{"formula": "a-GaZnO (Ga:Zn = 1:5)", "case": "Zn atom (bonded to 4 O at 1.96 to 1.99 Å), sample 3, generated by quenching, no defect introduced", "xc": "HSE06 on r2SCAN geometries", "remark": "such values missed their lab check; a learned potential made the glass", "nuclear quadrupole coupling constant C_Q of ⁶⁷Zn [MHz]": 31.1}
{"formula": "splitting of the silicon model compound Si(SiH3)F2-SiH3 at the Si-Si bond by the F⁻ anion in water", "case": "plus 2 explicit H2O, etchant conc. 1 M, proceeding associatively", "xc": "PBE0-D3(BJ)/SMD//B3LYP-D4", "remark": "this method missed its lab check", "Gibbs free energy of the product complex relative to the separated reactants at 25 °C [kJ mol⁻¹]": -116.0}
{"formula": "polar o-ZrO2 co-doped on the cation sublattice with La (3.12%) and V (3.12%)", "case": "unstressed, a single quasi-random Zr30LaVO64 supercell, uniform P reversal in which polar and spacer layers trade places", "xc": "HSE06 on r2SCAN+rVV10 geometries", "remark": "not checked against measurements", "polarisation switching barrier [meV per formula unit]": 23.3}
{"formula": "OH⁻-induced splitting of Zr(OH)3-OZr(OH)3 (ZrO2 model cluster) at its Zr–O bond under aqueous conditions", "case": "1 M etchant, +2 explicit H2O, hydrolytic cleavage", "xc": "r2SCAN-D4/SMD//B3LYP-D4", "remark": "this method missed its lab check; the metal has fewer neighbors than in many solids, so may react far more easily than its film; the metal may hold too few waters; ωB97M-V's barriers on metals are below measured ones; forms with a further bridge, which can be much lower, were left out", "free energy of activation ΔG_act (25 °C, max. rise from reactants or any prior minimum) [kJ mol⁻¹]": 41.9, "decadic logarithm of the Eyring–Polanyi rate per bond in s⁻¹ at 25 °C with etchant at 1 mol dm⁻³": 5.4}